Sc2CS in R3m, No. 160 | SevenNet-0 (machine-learned potential) | bulk modulus K: 112 GPa
LaPdZn2Al in Imm2, No. 44 | DFT (PBEsol) | bulk modulus K: 88 GPa
Ta5NbC3 in P3m1, No. 156 | MACE-MPA-0 (machine-learned potential) | bulk modulus K: 286 GPa
TaRu5Si4 in P4/mmm | DFT (PBEsol) | bulk modulus K: 276 GPa
Ga4S4TeSe in Imm2, No. 44 | DFT (PBEsol) | bulk modulus K: 28 GPa
Zr4In2BO in P-3m1, No. 164 | MACE-MPA-0 (machine-learned potential) | bulk modulus K: 118 GPa
Co3NiFe4 in Im-3m, No. 229 | MEAM (force field) | bulk modulus K: 211 GPa
K2Li2SeS in Imma | PET-OMAD-S (machine-learned potential) | bulk modulus K: 26 GPa
Cd2MnICl5 in Cm | rVV10 | bulk modulus K: 21 GPa
NbW5 in P-3m1 | DFT (PBEsol) | bulk modulus K: 299 GPa
Ba2Zn2AsSbF2 in P4mm, No. 99 | DFT-LDA | bulk modulus K: 60 GPa
AuCuIn2O4 in P-6m2, No. 187 | DFT (PBEsol) | bulk modulus K: 136 GPa
ordered AlP0.5As0.5 in Pmn2_1, No. 31 | DFT (PBEsol) | bulk modulus K: 79 GPa
Na3LaAc2Te6 in C2/m, No. 12 | PET-OMat-S (machine-learned potential) | bulk modulus K: 24 GPa
Ba2TlSbO6 in I4/m, No. 87 | r2SCAN meta-GGA (remark: doubtful: the cell is unstable against strain in DFT) | bulk modulus K: 130 GPa
TiRuAl2 in F-43m, No. 216 | PET-OMat-S (machine-learned potential) | bulk modulus K: 162 GPa